1. amorphous In-Ga-Zn-O (In:Ga:Zn = 4:1:1), O atom (bonded to 3 In and 1 Ga; 2.73 Å from the defect) at an O vacancy holding two H (charge 0; as two H on metals; the missing O was bonded to 2 In, 1 Ga and 1 Zn; nearest metals Ga at 2.0 Å, In at 2.4 Å, Zn at 2.4 Å, In at 2.5 Å and In at 3.2 Å): r2SCAN meta-GGA (remark: such values missed their lab check; a learned potential made the glass) ¹⁷O quadrupole coupling C_Q (eQV_zz/h) -1.84 MHz, electric-field-gradient (EFG) asymmetry η 0.44
2. the reaction WOF* → WF* + O* on Si-terminated tetragonal WSi2(112): optB88-vdW//rev-vdW-DF2 (remark: the same calculation in rev-vdW-DF2 missed its lab check) forward barrier Ea,fwd, referenced to the adsorbed reactant 1.22 eV
3. Al-terminated θ-CuAl2(110) with 16.0 O atoms per nm², deposited at random and annealed, mean of 2 samples, cut with its top layer 1.35 Å above the next (Al) layer, termination variant 1, 163 Å² surface cell: PBEsol + Boltzmann transport (remark: the same calculation in r2SCAN missed its lab check on pure metals) diffusivity of surface scattering, 1 - p (0 if perfectly specular) 0.702, Δρ·d per surface, thick-film limit, averaged over current directions 8.77 μΩ cm nm, thickness-normalized surface resistivity contribution, Δρ·t per surface, thick film, [001] current direction 8.49 μΩ cm nm, thickness-normalized surface resistivity contribution, Δρ·t per surface, thick film, [1-10] current direction 9.03 μΩ cm nm
4. bixbyite In2O3, scandium atom occupying an indium lattice site, charge +1, spin 1/2, on the In site with 6 O at a mean 2.19 Å, about C1 symmetry, nucleus: In with 5 O at 2.08 to 2.19 Å, 2.52 Å from the atom with the most spin: PBEsol on HSE06 geometries (remark: the isotropic part lacks core polarization) Fermi contact hyperfine parameter a of ¹¹⁵In -126 MHz, anisotropic ¹¹⁵In hyperfine interaction constant b (A∥ = a + 2b) -0.36 MHz